Computed values

Task: estimate the GGA-PBEsol result for Ba2Sr2Hg (I4/mmm).
Answer: density 4.66 g/cm³ and states at Fermi level 1.11 per eV per atom

Task: estimate the r²SCAN result for Li3TlTiSe4 (R3m).
Answer: density 4.02 g/cm³, energy above competing phases 21 meV/atom and cohesive energy 3.62 eV/atom